Calculated properties

Within PET-OMAD-S (machine-learned potential), Ta2Ti5 (I4/mmm) (remark: without LO-TO splitting) is found to have a highest Γ-point phonon frequency of 240 cm^-1.
α-rhombohedral B (uniaxial [11-20] strain of -0.75%) was studied in r2SCAN, where its wavenumber of the lowest-lying optical phonon at the Brillouin zone centre (negative if imaginary) equals 488.0 cm^-1, its κ_l,avg (300 K) equals 120.5 W m-1 K-1, its basal-plane (⊥ c) lattice thermal conductivity at room temperature equals 92.85 W m-1 K-1, its c-axis lattice thermal conductivity at room temperature equals 175.9 W m-1 K-1 and its mean κ_lat of the monoisotopic crystal at room temperature equals 140.5 W m-1 K-1. Experiment gives unstrained B (phase not stated) a thermal conductivity of 27.6 W/(m K) (300 K) and a thermal conductivity of 27 W/(m K) (near room temperature). Experiment gives unstrained B (β, R-3m) a thermal conductivity of 0.27 W/(cm K), or 27 W/(m K) (single crystal, 290 K, averaged over crystal directions).
Within r2SCAN, BeZn4SeTe4 (Imm2) is found to have a wavenumber of the lowest-lying optical phonon at the Brillouin zone centre (negative if imaginary) of 46.16 cm^-1, an average high-frequency dielectric constant of 7.393 and a mean long-wavelength refractive index of 2.719.
Within GFN1-xTB (tight binding), ordered In0.5Al0.5P0.5As0.5 (Pmm2) (uniaxial [001] strain of +1.5%) is found to have an E_strain of 0.617 meV atom⁻¹ and a uniaxial stress σ (positive in tension) of 0.575 GPa.
Within r2SCAN+SOC, SrAg3Ga2 (P6/mmm) is found to have a DOS near E_F (about ±0.4 eV) of 0.412 states/eV per atom.
Within PBEsol, ordered PbS0.75Se0.25 (I4/mmm) is found to have a V/N of 26.3 A^3/atom.
KYPo2 (P63/mmc) was studied in r2SCAN, where its V/N equals 38.4 A^3/atom.
Within MACE-MPA-0 (machine-learned potential), SrTiPt2Al (I-4m2) is found to have a wavenumber of the lowest-lying optical phonon at the Brillouin zone centre (negative if imaginary) of 89.09 cm^-1.